Calculations on NaCaFe6Ti7TaO24 [R3] with r²SCAN+U yield a volume per atom of 10.5 Å³ per atom. Calculations on MgCo2ZnIn4 [Pnnm] with DFT (r2SCAN) yield a volume per atom of 19.1 Å³ per atom. With DFT (r2SCAN), we obtain for cubic Bi<sub>2</sub>O<sub>6</sub>Zn<sub>3</sub> [#217] a volume per atom of 17.7 Å³ per atom. Calculations on NiZnAl2 [Fm-3m] with DFT (r2SCAN) yield a volume per atom of 13.1 Å³ per atom.